Computed values

| crystal | space group | system | method | computed band gap Eg [eV] | measured |
|---|---|---|---|---|---|
| In2CoNiSb2 | - | thin (11-20)-oriented layer, slab thickness ca. 9 Å, Miller indices {110} in the underlying cubic lattice, Ag substitution at the outermost Co positions | HSE06 hybrid DFT | 0.0 | - |
| Ir2CuNi | Pmm2 | - | r2SCAN meta-GGA | 0.0 | - |
| Mo2Ru5Cu | Amm2 | - | r2SCAN+SOC | 0.0 | - |
| SrCa2Ga2(100) slab | I4/mmm | film thickness 7.3 Å | DFT (PBEsol) | 0.0 | - |
| Ba2Sr3Pd(100) slab | Immm | film thickness 8.8 Å | HSE12 | 0.0 | - |
| Ti3Ir2PdZnIn2 | Amm2 | - | DFT-LDA | 0.0 | - |
| 16H polytype of CdI2 | P63mc | 2D form, 3L | r2SCAN+D3(BJ) | 2.8 | bulk CdI2 (hexagonal): band gap 3.47 eV |
| TiRu2Pt2Al3(110) slab | P4mm | film thickness 4.4 Å | HSE06 hybrid DFT | 0.0 | - |